{"compound": "tetragonal LuNbO₄", "space_group": "P4̄m2", "method": "r²SCAN", "calculated energy gap [eV]": 1.76}
{"compound": "RbAuBr3", "space_group": "C2/m", "method": "revTPSS", "calculated energy gap [eV]": 0.72}